VASP (PBEsol with hybrid band edges) run on 4H-SiC crystal grown at 2000 °C (anion share 1) with Al incorporated at 10^19.3 cm⁻³ finished: log₁₀ of the valence-band hole concentration in cm⁻³ = 16.91, decimal logarithm of the compensation charge density in cm⁻³ = 15.92, supersaturation expressed as a chemical potential difference = -0.617 eV